DFT results

crystal; symmetry; functional; formation energy [eV per atom]; measured
Zn3O2S; P1; r2SCAN+rVV10; -1.40; -
AgBi2GaO5; P21; r2SCAN+rVV10; -1.34; -
tetragonal Nb2N3; P-4m2, tetragonal; r2SCAN; -1.11; -
IrTeF7; Cmmm; r2SCAN+rVV10; -1.68; -
monoclinic In3AsS3; Cm, monoclinic; r2SCAN+rVV10; -0.62; -
trigonal MnInGaAlO6; P3m1, trigonal; r2SCAN; -2.25; -
orthorhombic barium silicide; -; LAK; -0.37; formation enthalpy = -36.6 kcal/mol (298 K)
cubic ScPtAs; F-43m, cubic; r2SCAN; -1.25; -
orthorhombic IrPtInSb; Pmn21, orthorhombic; r2SCAN; -0.40; -
triclinic HfW4O12; P-1, triclinic; r2SCAN+U; -2.33; -
monoclinic Ba2CuO2(BO3); C2/m, monoclinic; r2SCAN; -2.37; -
rhombohedral LiTcO3; R3c, rhombohedral; r2SCAN; -1.81; -